HSE06 run on O2 group replacing one S atom in a suspended 1T-SnS2 monolayer finished: charge state with the lowest formation energy at midgap E_F = 0.00 e, highest stable charge state = 2 e, lower end of the range of stable charges = 0.00 e
r2SCAN+rVV10 run on one Ag atom on free-standing monolayer 1T-ZrS2 with one S vacancy in the upper face (remark: not checked against measurements) finished: permeation barrier through the sheet from the upper side, relative to the adsorption site where the atom lands = 2.87 eV, ΔE‡ for upward passage through the sheet, relative to the landing site on the lower face = 1.45 eV
ωB97M(2)//PBE0-D3(BJ) run on gas-phase reaction WF4 + NH3 → WF3(NH2) + HF (remark: not checked against measurements; the barrier from the reactants' complex may be much higher) finished: enthalpy of activation at 298 K (one step, relative to separated reactants) = 63.0 kJ mol⁻¹
ωB97M-V/SMD//B3LYP-D4 run on the transition state in the aqueous cleavage of the Si-Si bond of Si(SiH3)(OH)2-SiH3 (a cluster model of silicon) by H3PO4, 3 further explicit waters, etchant at 1 mol/L, direct path with no adduct; at this point: Si-O forms, Si-Si breaks and 3 H transfers finished: Wiberg bond index (WBI) for the Si-Si bond to the departing group = 0.10, partial charge on the central Si from IAO population analysis = 1.49 e, partial charge on the leaving silicon from intrinsic atomic orbital analysis = -0.28 e, Si-O WBO (bond being formed) = 0.67
r2SCAN+rVV10//rev-vdW-DF2 run on reaction TiF4(g) + 4 SiH4(g) → TiSi2(s) + 2 SiF2(g) + 8 H2(g) (remark: this method missed its lab check, putting depositions too far uphill) finished: electronic contribution to the reaction energy = 2.19 eV, ΔG_rxn (200 °C, each gas at 1 bar) = -0.85 eV, ΔG_rxn (300 °C, each gas at 1 bar) = -1.42 eV, ΔG_rxn (400 °C, each gas at 1 bar) = -2.01 eV
r2SCAN run on amorphous InGaZnO4, Ga atom (bonded to 5 O and 1 H; to 5 O without the defect; 1.95 Å from the defect) at an O vacancy holding one H (charge -1; as H on metal; the missing O was bonded to 2 Ga and 2 Zn; nearest metals Zn at 2.0 Å, Ga at 2.0 Å, Zn at 2.0 Å, Ga at 2.4 Å and Zn at 3.3 Å) (remark: not checked against measurements; a learned potential made the glass; metals trap two of the electrons, and in HSE06 such forms are almost never as stable as charge +1; without the cell's charged background, about 0.2 eV higher per unit of positive charge; with the core hole its sign may differ) finished: initial-state gallium 1s core-electron binding energy minus its mean value in the film without defects = -0.02 eV, initial-state Ga 1s core-level binding energy shift relative to the same atom in the defect-free structure = -0.15 eV
r2SCAN run on amorphous oxide with a metal composition of In:Ga:Zn = 1:1:2, In atom (bonded to 4 O and 1 H; to 5 O without the defect; 1.90 Å from the defect) at an O vacancy holding one H (charge +1; as H on metal; the missing O was bonded to 1 In and 3 Zn; nearest metals Zn at 1.8 Å, In at 2.1 Å, Zn at 2.3 Å, Zn at 2.5 Å and Zn at 3.6 Å) (remark: such values missed their lab check, which had only other elements; a learned potential made the glass) finished: ¹¹⁵In NMR quadrupolar coupling parameter C_Q = 171 MHz, quadrupolar asymmetry parameter η_Q = 0.83
optB88-vdW//rev-vdW-DF2 run on reaction Rh(hfac)(CO)2(g) + 9/2 HCHO(g) → Rh(s) + 3/2 C2H2(g) + 17/2 CO(g) + 1/2 H2(g) + 6 HF(g), hfac: hexafluoroacetylacetonate (remark: this method missed its lab check, putting depositions too far uphill) finished: electronic contribution to the reaction energy = 5.25 eV, ΔG_rxn (200 °C, each gas at 1 bar) = -3.34 eV, ΔG_rxn (300 °C, each gas at 1 bar) = -4.98 eV, ΔG_rxn (400 °C, each gas at 1 bar) = -6.62 eV
HSE06 run on magnesia (MgO), fluorine-nitrogen pair (F_O–N_O), in its lowest form at each charge (remark: the pair may not be bound; the supercell may bias an open shell's anisotropy; not checked against measurements) finished: lowest principal elastic dipole moment at charge +2 and E_F = E_v (positive sign: defect expands the lattice) = 5.2 eV, intermediate principal double-force moment of the defect (elastic dipole, positive = expansive), charge +2, Fermi level at the top of the valence band = 9.0 eV, most positive principal value of the elastic dipole tensor for charge state +2, Fermi level pinned at the VBM (positive for an expansive defect) = 10.2 eV
LDA run on wurtzite Al0.83Sc0.17N with O on 12.5% of the anion sites and compensating vacancies on 4.17% of the cation sites, stress-free, one quasi-random Al38Sc8N42O6 cell (remark: not checked against measurements) finished: lattice constant a = 3.170 Å, lattice constant c = 4.917 Å
transition-state theory on r2SCAN+rVV10 with rev-vdW-DF2's prefactor run on single Rh atom adsorbed on the bare (001) surface of W2N in the tetragonal β-Mo2N structure (remark: this method missed its lab check on barriers; the slab's magnetism may be an artefact; the surface is metastable, as it has a lower form) finished: per-path rate constant for hopping in the lowest-barrier direction at 25 °C = 1.7e-07 s⁻¹, per-path rate constant for hopping in the lowest-barrier direction at 100 °C = 0.0010 s⁻¹, per-path rate constant for hopping in the lowest-barrier direction at 250 °C = 20 s⁻¹, per-path rate constant for hopping in the lowest-barrier direction at 400 °C = 4900 s⁻¹
ωB97M(2)//PBE0-D3(BJ) run on gas-phase reaction CH2F2 → CHF + HF (remark: the same calculation in ωB97M-V missed its lab check on main-group barriers; the saddle lies below the separated products) finished: Eyring activation enthalpy at 298 K (single step) = 328.1 kJ mol⁻¹